orthorhombic palladium diselenide (space group Pbca, orthorhombic) | HSEsol (remark: the highest of several in any direction) | long-wavelength LO phonon frequency ω_LO 274 cm^-1
stephanite (Ag5SbS4) | r²SCAN+rVV10 | ΔH_f -0.2 eV per atom